Calculated properties

Task: estimate the r2SCAN result for the S_Si–Pt_Si complex in Si (charge -2) (remark: such values missed their lab check; one k-point can split like atoms by about 0.3 eV; the frozen core may make Si's shifts 10 to 20% too large).
Answer: initial-state chemical shift of the silicon 2p binding energy for one atom 1.7 Å from the centre of the defect, referenced to the perfect lattice -0.37 eV, Si 2p binding-energy shift from the defect-free crystal in the initial-state approximation (average of 2 atoms 2.2 Å from the defect center) -0.33 eV, initial-state Si 2p ΔBE referenced to the defect-free host (1 atom, distance to defect center 3.5 Å, algebraic minimum over 2 nonequivalent sites at that distance) -0.70 eV, initial-state ΔEB(Si 2p) w.r.t. perfect crystal (one atom at r = 3.5 Å from defect center, higher-valued of 2 site types at this r) -0.35 eV, initial-state Si 2p ΔBE referenced to the defect-free host (1 atom, distance to defect center 3.6 Å, algebraic minimum over 2 nonequivalent sites at that distance) -0.68 eV and initial-state ΔEB(Si 2p) w.r.t. perfect crystal (one atom at r = 3.6 Å from defect center, higher-valued of 2 site types at this r) -0.33 eV